When Os2USi2 (I4/mmm, tetragonal) is calculated with GGA-PBE, the net spin moment is 0.0 μ_B/atom.

When USi2B2 (P4/mmm, tetragonal) is calculated with r2SCAN meta-GGA, the formation energy from the elements is -0.3 eV atom⁻¹.

When CPNF2 (P21/m, monoclinic) is calculated with r²SCAN+rVV10, the cell volume per atom is 15 Å^3/atom.

When rubidium lead bromide (Pnma, orthorhombic) is calculated with r²SCAN+rVV10, the calculated density is 4.82 g/cm3, the energy above the lowest-energy combination of other phases is 51 meV/atom and the cohesion energy is 3.08 eV atom⁻¹.

When CoW3B4 (Pmm2, orthorhombic) is calculated with r2SCAN meta-GGA, the calculated density is 13.89 g/cm3, the energy above the lowest-energy combination of other phases is 78 meV/atom, the cohesion energy is 6.99 eV atom⁻¹ and the density of states at the Fermi energy is 0.34 per eV per atom.

We ran r²SCAN+U on Mo2Ni9O16 (C2/m, monoclinic) and found that its calculated density is 5.52 g/cm3 and its energy above the lowest-energy combination of other phases is 82 meV/atom.

We ran r2SCAN meta-GGA on Al6Fe3Nb (P4mm, tetragonal) and found that its largest atom-resolved magnetic moment is 0.82 Bohr magnetons, its J_s is 0.00 T and its spin polarization ratio at the Fermi energy (absolute value) is 7 %.

We ran r2SCAN meta-GGA on ordered CuBSe0.5S1.5 (P2221, orthorhombic) and found that its calculated electronic band gap is 1.9 eV.

When Al3GaNb2Zr3 (P63/mcm, hexagonal) is calculated with r2SCAN meta-GGA, the calculated density is 6.08 g/cm3, the energy above the lowest-energy combination of other phases is 42 meV/atom, the cohesion energy is 5.32 eV atom⁻¹ and the density of states at the Fermi energy is 0.68 per eV per atom.

We ran diffusion Monte Carlo on cohesion (with LDA's fixed nodes) on BeMgBaP2 (P3m1, trigonal) and found that its cohesive energy E_coh from diffusion quantum Monte Carlo is 3.50 eV atom⁻¹.

We ran r²SCAN+U on Fe4Bi3LaO12 (R3c, rhombohedral) and found that its largest atom-resolved magnetic moment is 3.93 Bohr magnetons, its J_s is 0.00 T and its energy of the lowest non-ferromagnetic order relative to the ferromagnetic state is -222 meV per magnetic atom.

We ran r²SCAN+rVV10 on CaTlI3 (Pm-3m, cubic) and found that its net spin moment is 0.0 μ_B/atom.

We ran r2SCAN meta-GGA on Sn2Au2Sr (P4/nmm, tetragonal) and found that its bulk modulus is 70 GPa.

When Be2Zr2Te (R-3m, rhombohedral) is calculated with rev-vdW-DF2, the cell volume per atom is 18 Å^3/atom.

We ran the free ion's multiplets on uranium tetraboride (P4/mbm, tetragonal) and found that its effective paramagnetic moment μ_eff of the isolated f-electron ion at 300 K is 3.8 Bohr magnetons.

We ran r2SCAN meta-GGA on WAl4 (Cm) and found that its calculated density is 6.12 g/cm3, its energy above the lowest-energy combination of other phases is 34 meV/atom, its cohesion energy is 4.62 eV atom⁻¹ and its density of states at the Fermi energy is 0.33 per eV per atom. When it is measured, the density is 6.04 g/cm³ (X-ray).

When GdPd5In4 (P4/m) is calculated with r2SCAN meta-GGA, the calculated density is 10.43 g/cm3, the cohesion energy is 4.04 eV atom⁻¹ and the density of states at the Fermi energy is 0.30 per eV per atom.

When TiLi4S4 (Fmm2, orthorhombic) (nonmagnetic calculation) is calculated with r²SCAN+rVV10, the calculated density is 1.96 g/cm3 and the cohesion energy is 4.11 eV atom⁻¹.

When NiFe3Mn2As2 (Amm2, orthorhombic) is calculated with r2SCAN meta-GGA (remark: the magnetic order is undecided), the largest atom-resolved magnetic moment is 3.79 Bohr magnetons, the J_s is 0.93 T, the spin polarization ratio at the Fermi energy (absolute value) is 17 % and the energy of the lowest non-ferromagnetic order relative to the ferromagnetic state is -32 meV per magnetic atom.

When TaSnS2 (P63/mmc, hexagonal) is calculated with GGA-PBE, the calculated electronic band gap is 0.0 eV. As measured, it has a band gap of 0 eV (a metal, no gap).

When Nb2Rb3AsSe11 (Cc, monoclinic) is calculated with HSE06 hybrid DFT, the calculated electronic band gap is 1.9 eV.

We ran r²SCAN+U on NiPdO5P (C2/c, monoclinic) and found that its calculated density is 5.08 g/cm3.

We ran r²SCAN+rVV10 on Re3Se3SBr (P-1) and found that its net spin moment is 0.0 μ_B/atom.

We ran r²SCAN+U+rVV10 on MnFeO2 (P-3m1) and found that its cell volume per atom is 11 Å^3/atom.